Simulation summary

## KNa(O₂)₃ (P1̄)
r2SCAN results
conduction-band effective mass: 4.70 m0

## TaFeRhZn (F4̄3m)
r2SCAN results
volume-normalized absorption cross section of a small nanosphere in water (400–700 nm): 9.9 μm²/μm³
volume-normalized absorption cross section of a small nanosphere in water (700–1350 nm): 4.9 μm²/μm³

## Ba₆Au₅Bi (Immm)
r2SCAN results
spectral width of the indefinite-permittivity range: 0.00 eV
mean imaginary part of the interband dielectric function from 800 to 2500 nm: 19

## Cs2Hg3Se4 (Ibam)
r2SCAN+rVV10 results
Hg–Se nearest-neighbor distance: 2.48 Å
Cs–Se nearest-neighbor distance: 3.64 Å

## K₂UTaO₆ (Fm3̄m)
r2SCAN+U results
E_f: -3.1 eV atom⁻¹

## C6H14N4S2 (P-1)
r2SCAN+rVV10 results
Pugh's ratio B/G: 2.30
speed of sound (longitudinal): 3.87 km s⁻¹
transverse acoustic velocity: 2.03 km s⁻¹
mean sound speed: 2.27 km s⁻¹
Debye characteristic temperature: 315 K
minimum lattice contribution to the thermal conductivity: 0.95 W/mK

## Ca₂AlSi (P2₁/m)
r2SCAN results
mean imaginary part of the interband dielectric function from 800 to 2500 nm: 9.3

## HfPtAu (P4/nmm)
r2SCAN results
DOS at the Fermi level (SOC included): 0.28 per eV per atom

## Rb2IrAgH6 (P-3m1)
r2SCAN results
mean Bader charge on rubidium atoms: 0.82 e
mean Bader charge on iridium atoms: 0.10 e
mean Bader charge on silver atoms: 0.22 e
mean Bader charge on hydrogen atoms: -0.33 e

## K2EuIO6 (Fm-3m)
r2SCAN results
μ0M: 0.48 T

## (C₆H₈N₄)I₂ (C2/m)
r2SCAN+rVV10 results
electron effective mass me* at 3° from c: 1.6 m0
effective electron mass in the b direction: 1.9 m0
effective electron mass at 3° to the a* axis: 9.2 m0

## Pd₅TlAs (P4/mmm)
r2SCAN results
ε′(633 nm): -7.3
imaginary part of the relative permittivity at 633 nm: 27

## BaPdGe2 (Pmmn)
r2SCAN results
Drude plasma frequency: 3.94 eV
root mean square (RMS) electron velocity on the Fermi surface: 7.04 ×10⁵ m/s
ρλ: 23.3 ×10⁻¹⁶ Ω m²
minimum unscreened plasma frequency: 1.24 eV
largest intraband plasma frequency: 5.03 eV
ρλ along the most favorable axis: 14.8 ×10⁻¹⁶ Ω m²

## CaNiRhGe₂ (I4̄m2)
r2SCAN results
Bader volume averaged over Ca sites: 13.2 Å³
Bader volume averaged over Ni sites: 14.4 Å³
Bader volume averaged over Rh sites: 19.8 Å³
Bader volume averaged over Ge sites: 19.1 Å³

## MoGaAl (P1)
r2SCAN results
C45: 23.7 GPa
C46: 13.4 GPa
C56: 4.5 GPa

## FeNi₉Ga₂ (P4/mmm)
r2SCAN results
atomic volume: 11 Å³/atom

## La2GeB2O8 (Pbcn)
r2SCAN results
La 5d orbital occupancy per atom: 1.1
centre of gravity of the occupied La 5d states with respect to the top of the valence band: -2.48 eV
La 4f orbital occupancy per atom: 0.2
centre of gravity of the occupied La 4f states with respect to the top of the valence band: -1.52 eV
Ge 4s orbital occupancy per atom: 0.6
centre of gravity of the occupied Ge 4s states with respect to the top of the valence band: -7.08 eV

## In2CrF5 (C2/m)
r2SCAN+U+rVV10 results
E_f: -2.4 eV atom⁻¹

## CaSc₂Po₄ (P2/m)
r2SCAN+rVV10 shifted to the HSE06 gap results
zero-frequency electronic refractive index: 3.20
high-frequency relative permittivity: 10.2
real refractive index (589 nm): 3.97
optical birefringence (λ → ∞): 0.363
Δn(589 nm): 0.544
threshold energy for direct absorption of 1 per micrometer: 1.47 eV

## CuGa2O4 (I41/amd)
r2SCAN+U results
Bader volume averaged over Cu sites: 10.8 Å³
Bader volume averaged over Ga sites: 6.9 Å³
Bader volume averaged over O sites: 11.7 Å³

## Fe₃(SO₄)₂(OH)₅·2H₂O (P1)
r2SCAN+U+rVV10 results
C24: -3.7 GPa
C25: -8.9 GPa
C26: -21.1 GPa
C34: 0.1 GPa
C35: -18.1 GPa
C36: -7.6 GPa

## NaLi2GaSb2 (Pmc21)
r2SCAN results
conduction-band effective mass: 0.46 m0

## NiSi₄P₄ (P1)
r2SCAN results
mean Bader charge on nickel atoms: -0.22 e
mean Bader charge on silicon atoms: 1.57 e
mean Bader charge on phosphorus atoms: -1.52 e

## Ca₃PtIn₅ (P6̄2m)
r2SCAN results
CIELAB lightness: 86
CIELAB red-green coordinate a*: -4
CIELAB b* (+ yellow, − blue): 7
metric chroma C*ab: 8